DFT results

hybrid DFT (HSE06) run on Sn₂SiGe₃ in #25, N at the Ge position (next to 2 Ge and 2 Si), substituted fraction x = 1/12 (remark: doubtful: it includes the strain energy of another functional's geometry) finished: substitution energy E_sub = 2.22 eV
DFT (r2SCAN) run on HgZn5S5Se in P3m1, Te substituting for S (site 5 of 5), 1 in 20 finished: substitution energy E_sub = 1.21 eV
r²SCAN+D3(BJ)+SOC run on Na₂AcSbTe₄ in #10, Se at the Te position (next to 1 Ac, 3 Na and 2 Sb), substituted fraction x = 1/16 (remark: doubtful: it includes the strain energy of another functional's geometry) finished: substitution energy E_sub = -0.35 eV
r²SCAN+rVV10 run on β-molybdenum digermanide in #139, Pb at the Ge position, substituted fraction x = 1/18 finished: substitution energy E_sub = 2.04 eV
r²SCAN+SOC run on La2Ni4GeP3 in Cmm2, As substituting for P (site 3 of 3), 1 in 9 (remark: doubtful: it includes the strain energy of another functional's geometry) finished: substitution energy E_sub = 0.33 eV
optB88-vdW run on A15 Mo3Al in Pm-3n, Pb substituting for Mo, 1 in 24 (remark: doubtful: it includes the strain energy of another functional's geometry) finished: substitution energy E_sub = 3.88 eV
OFR2 run on Ga₂AlN₃ in #9, Cd at the Al position, substituted fraction x = 1/6 (remark: doubtful: it includes the strain energy of another functional's geometry) finished: substitution energy E_sub = 5.69 eV
r²SCAN+SOC run on In₃Ga₃Al₂P₈ in #16, Zn at the Al position, substituted fraction x = 1/4 finished: substitution energy E_sub = 1.49 eV
DFT (r2SCAN) run on SrZn₅ in #191, Zr at the Sr position, substituted fraction x = 1/6 finished: substitution energy E_sub = 0.49 eV
rMS-RPBEl run on divanadium phosphide (V₂P) in #62, Hf at the vanadium position (13-fold site), substituted fraction x = 1/16 (remark: doubtful: it includes the strain energy of another functional's geometry) finished: substitution energy E_sub = -0.56 eV
BEEF-vdW run on Y₅Zn₂Bi in #140, Pd at the Zn position, substituted fraction x = 1/8 (remark: doubtful: it includes the strain energy of another functional's geometry) finished: substitution energy E_sub = -0.99 eV
DFT-PBEsol run on In₂Al₄As₅Sb in #156, Ga at the Al position (site 2 of 4), substituted fraction x = 1/16 finished: substitution energy E_sub = 0.30 eV
DFT-PBEsol run on Cu₆Zn in #148, Hg at the Zn position, substituted fraction x = 1/4 finished: substitution energy E_sub = 0.81 eV
MACE-MPA-0 (machine-learned potential) run on Ir₂Ga in #10, Rh at the Ir position (next to 6 Ga and 7 Ir), substituted fraction x = 1/16 finished: substitution energy E_sub = -0.44 eV
DFT (r2SCAN) run on LuAlB2O6 in R-3, Sn substituting for Al, 1 in 4 finished: substitution energy E_sub = 6.60 eV
PET-OMat-S (machine-learned potential) run on titanium diselenide (TiSe₂) in #12, Nb at the Ti position, substituted fraction x = 1/12 (remark: doubtful: it includes the strain energy of another functional's geometry) finished: substitution energy E_sub = 0.96 eV
SevenNet-0 (machine-learned potential) run on Ca₂La₂Ru in #10, Fe at the Ru position, substituted fraction x = 1/6 finished: substitution energy E_sub = 1.47 eV
PET-OMat-S (machine-learned potential) run on In₃GaSe₄ in #8, Pb at the In position (site 3 of 3), substituted fraction x = 1/12 (remark: doubtful: it includes the strain energy of another functional's geometry) finished: substitution energy E_sub = 1.06 eV
DFT (r2SCAN) run on V₆AlSn in #200, Ga at the Al position, substituted fraction x = 1/4 (remark: doubtful: the cells may be in different spin or electronic states, so their differences needn't come from the stated change) finished: substitution energy E_sub = -0.47 eV
SevenNet-0 (machine-learned potential) run on UNi₂Ge₂ in #139, La at the U position, substituted fraction x = 1/6 finished: substitution energy E_sub = -1.45 eV
vdW-DF3-opt1 run on ScIrGa in Pnma, Ge substituting for Ga, 1 in 8 (remark: doubtful: it includes the strain energy of another functional's geometry) finished: substitution energy E_sub = -0.11 eV
DFT (LDA) run on Ru₂B₃ in #194, Cr at the Ru position, substituted fraction x = 1/16 (remark: doubtful: it includes the strain energy of another functional's geometry) finished: substitution energy E_sub = 0.00 eV
DFT (r2SCAN) run on AgCuIn4 in Cccm, Li substituting for Cu, 1 in 6 finished: substitution energy E_sub = -0.57 eV
hybrid DFT (HSE06) run on Nb₃S in #5, Se at the S position, substituted fraction x = 1/8 finished: substitution energy E_sub = 0.87 eV
BLYP run on InGaAl₃N₅ in #8, C at the N position (next to 2 Al, 1 Ga and 1 In), substituted fraction x = 1/15 (remark: doubtful: it includes the strain energy of another functional's geometry) finished: substitution energy E_sub = 3.42 eV
DFT-PBEsol run on WMoPtAl₉ in #149, Sn at the Al position (site 4 of 4), substituted fraction x = 1/27 finished: substitution energy E_sub = 0.95 eV
DFT-PBEsol run on TiTa₂Mo in #71, Zr at the Ta position, substituted fraction x = 1/18 finished: substitution energy E_sub = 0.46 eV
hybrid DFT (HSE06) run on Pt₂B in #194, In at the Pt position, substituted fraction x = 1/16 (remark: doubtful: it includes the strain energy of another functional's geometry) finished: substitution energy E_sub = -0.49 eV
hybrid DFT (HSE06) run on Rb₄PbBr₆ in #167, In at the Pb position, substituted fraction x = 1/4 finished: substitution energy E_sub = 0.90 eV
DFT-PBEsol run on NiCo2S4 in I41/amd, Sb substituting for Ni, 1 in 4 finished: substitution energy E_sub = 2.38 eV
DFT-PBEsol run on γ-titanium aluminide, Ge at the Al position, substituted fraction x = 1/16 finished: substitution energy E_sub = -0.48 eV
BEEF-vdW run on Ta₂NbMoSe₈ in #187, vanadium at the Nb position, substituted fraction x = 1/4 (remark: doubtful: it includes the strain energy of another functional's geometry) finished: substitution energy E_sub = 0.52 eV